DFT results

r2SCAN-D4//ωB97X-D3(BJ) gives gaseous CrOF (name: fluorooxochromium) (remark: not checked against measurements) an ionization energy without geometry relaxation of 9.50 eV, a first adiabatic ionization energy of 9.37 eV, a vertical first electron affinity of 1.22 eV, an adiabatic EA of 1.47 eV and a negative-ion vertical detachment energy of 1.72 eV.